{"compound": "CoNi₃Si₈", "space_group": "Pm3̄m, No. 221", "system": "spin-orbit: if heavy", "method": "phonons alone in r2SCAN, at 300 K", "phonon contribution to the electrical resistivity at 300 K at the r2SCAN level, with any spin-orbit coupling (SOC) correction included [μΩ·cm]": 7.87, "r2SCAN electron mean free path at 300 K, including any spin-orbit correction [nm]": 30.2}
{"compound": "MgW₄O₁₂", "space_group": "P1, No. 1", "method": "harmonic phonons (r2SCAN+U, with PBEsol+U's Born charges)", "lowest optical phonon frequency at Γ from r2SCAN+U (negative if imaginary) [cm-1]": 63, "centroid of the r2SCAN+U phonon DOS [cm-1]": 383, "zero-point energy (r2SCAN+U) [meV/atom]": 71.3, "phonon ω_max (r2SCAN+U) [cm-1]": 972, "harmonic volumetric heat capacity at 298 K (r2SCAN+U) [MJ/(m³·K)]": 2.52}